## ScPt2Si3 in #12
DFT-r2SCAN results
mean Bader charge (Sc): 1.64 e
mean Bader charge (Pt): -1.88 e
mean Bader charge (Si): 0.71 e

## Y4ScTe5 in #139
r2SCAN+rVV10 results
mean Bader charge (Y): 1.57 e
mean Bader charge (Sc): 1.57 e
mean Bader charge (Te): -1.57 e

## Mn2TaTe3 in #11
r2SCAN+rVV10 results
mean Bader charge (Mn): 0.58 e
mean Bader charge (Ta): 1.01 e
mean Bader charge (Te): -0.72 e

## Zr2Ru5SiB2 in P4/mbm
DFT-r2SCAN results
mean Bader charge (Zr): 1.69 e
mean Bader charge (Ru): -0.59 e
mean Bader charge (Si): 0.33 e
mean Bader charge (B): -0.37 e

## NaSr3MoO6 in #15
r2SCAN+U results
mean Bader charge (Na): 0.86 e
mean Bader charge (Sr): 1.59 e
mean Bader charge (Mo): 2.57 e
mean Bader charge (O): -1.37 e

## Ca2Ag6P5 in I4/mmm
DFT-r2SCAN results
mean Bader charge (Ca): 1.47 e
mean Bader charge (Ag): 0.10 e
mean Bader charge (P): -0.72 e

## Cs2TlNbS4 in #12
r2SCAN+rVV10 results
mean Bader charge (Cs): 0.83 e
mean Bader charge (Tl): 0.58 e
mean Bader charge (Nb): 1.91 e
mean Bader charge (S): -1.04 e

## Y5GeSe4 in Immm
DFT-r2SCAN results
mean Bader charge (Y): 1.72 e
mean Bader charge (Ge): -2.16 e
mean Bader charge (Se): -1.61 e

## CsGaNpBr6 in #149
r2SCAN+U results
mean Bader charge (Cs): 0.89 e
mean Bader charge (Ga): 0.71 e
mean Bader charge (Np): 2.17 e
mean Bader charge (Br): -0.63 e

## C4H9FNO3P in P212121
r2SCAN+rVV10 results
mean Bader charge (C): 0.16 e
mean Bader charge (H): 0.22 e
mean Bader charge (P): 3.64 e
mean Bader charge (O): -1.48 e
mean Bader charge (N): -1.18 e
mean Bader charge (F): -0.67 e

## KNaFe2I8 in #12
r2SCAN+U+rVV10 results
mean Bader charge (K): 0.85 e
mean Bader charge (Na): 0.86 e
mean Bader charge (Fe): 1.16 e
mean Bader charge (I): -0.51 e

## LaAgAu in #71
DFT-r2SCAN results
mean Bader charge (La): 1.58 e
mean Bader charge (Ag): -0.55 e
mean Bader charge (Au): -1.03 e

## CaEu2MoO6 in #14
DFT-r2SCAN results
mean Bader charge (Ca): 1.55 e
mean Bader charge (Eu): 1.78 e
mean Bader charge (Mo): 2.67 e
mean Bader charge (O): -1.30 e

## Bi2AuSe2 in #11
r2SCAN+rVV10 results
mean Bader charge (Bi): 0.96 e
mean Bader charge (Au): -0.43 e
mean Bader charge (Se): -0.74 e

## BaIn3Bi2 in #12
r2SCAN+rVV10 results
mean Bader charge (Ba): 1.22 e
mean Bader charge (In): 0.07 e
mean Bader charge (Bi): -0.72 e

## Co7Ir3 in Amm2
DFT-r2SCAN results
mean Bader charge (Co): 0.25 e
mean Bader charge (Ir): -0.58 e